Calculations on AlScMnS2Se2 in P1, triclinic with HSE (remark: doubtful: the cell and its end members may not have kept one structure) yield an energy of mixing from MnSc2S2Se2 and MnAl2S2Se2 in the P1 structure of 1.455 meV/atom.